Si4O5N2 on Si(001), added O atom (bonded to 2 Si at 1.59 to 1.78 Å with an angle of 134°; 0.5 Å into the amorphous Si4O5N2 from the interface) at a Si dangling bond (backed by three Si, a model of the Pb1 centre) with added O (charge -1; 0.2 Å into the Si from the interface) in a stack / HSE06 hybrid DFT (remark: one small model of the interface) / IAO atomic charge of oxygen in the electronic ground state -0.91 e
HfO2/SiO2 dielectric stack on the (001) surface of Si0.75Ge0.25 constrained in plane to the Si lattice constant, O atom (bonded to 2 Si at 1.58 to 1.74 Å with an angle of 141°; 2.7 Å from the defect's centre; 2.5 Å into the amorphous SiO2 from the Si0.75Ge0.25/SiO2 interface at the channel's upper face) at a Si dangling bond (backed by one Ge, one O and one Si) with added O (charge -1; 0.3 Å into the amorphous SiO2 from the Si0.75Ge0.25/SiO2 interface at the channel's upper face) in a stack / HSE06 hybrid DFT (remark: one small model of the interface; the alloy is an ordered stand-in) / IAO atomic charge of oxygen in the electronic ground state -0.94 e
HfO2/Si(001) interface, added O atom (bonded to 1 H at 0.98 Å and 1 Si at 1.64 Å with an angle of 115°; 0.6 Å into the amorphous HfO2 from the interface) at a Si dangling bond (backed by two Si and one O) with added OH (charge 0; 0.4 Å into the amorphous HfO2 from the interface) in a stack / HSE06 hybrid DFT (remark: one small model of the interface) / IAO atomic charge of oxygen in the electronic ground state -0.83 e
SiO2/Si(110) interface, O atom (bonded to 2 Si at 1.61 to 1.63 Å with an angle of 160°; 3.5 Å from the defect's centre; 2.8 Å into the amorphous SiO2 from the interface) at a Si dangling bond (backed by two O and one Si) with added SH (charge 0; 2.1 Å into the amorphous SiO2 from the interface) in a stack / HSE06 hybrid DFT (remark: one small model of the interface) / IAO atomic charge of oxygen in the electronic ground state -0.92 e
SiO2/GaN (polar faces), O atom (bonded to 1 Si at 1.61 Å and 1 Ga at 1.83 Å with an angle of 155°; 3.0 Å from the defect's centre; 1.0 Å into the amorphous SiO2 from the interface at the Ga face (0001) of GaN) at a Ga dangling bond (backed by three N) with added Cl (charge 0; 0.1 Å into the amorphous SiO2 from the interface at the Ga face (0001) of GaN) in a stack / HSE06 hybrid DFT (remark: one small model of the interface) / IAO atomic charge of oxygen in the electronic ground state -0.88 e